[BEEF-vdW] cubic RbNa2Bi (space group Fm-3m, cubic): ΔH_f = -0.35 eV/atom